DFT results

With HSE06, we obtain for Ru incorporated on the Si sublattice in 4H-carborundum (on the hexagonal site of Si, net spin 1 μB at charge +1 and 0 μB at charge 0) (remark: such values missed their lab check) a full width at half maximum of the emission band at 0 K for electron capture at charge +1 of 0.35 eV and a luminescence band width at 0 K for capture of a hole by the defect with charge 0 of 0.34 eV.